DFT results

When Hf2Ta2C2AsP (Pm) is calculated with DFT (r2SCAN), the lowest optical phonon frequency at Γ is 89 cm-1 and the maximum phonon frequency ω_max at the Gamma point (no NAC) is 610 cm-1. When spinel ZnFe2O4 (Fd-3m) is calculated with r²SCAN+U, the lowest optical phonon frequency at Γ is 125 cm-1.